DFT results

crystal  space group  system  functional  result  observed
L12 Ni3Fe  Pm-3m  -  DFT-LDA  N(E) within ~0.4 eV of E_F 0.924 states/eV per atom; spin polarization near the Fermi level -57.06 %; largest local spin magnetic moment μ_spin 2.721 μ_B  ordered moment = 3.1 μB (single crystal, for Fe, 300 K, atomically ordered, neutron scattering)
Mg2SiO4  Cmc21, orthorhombic  point defect Ta_Mg (4-fold site), substituted fraction x = 1/12  r2SCAN meta-GGA  net spin magnetisation per cell 1 μ_B; largest local spin magnetic moment μ_spin 0.553 μ_B  -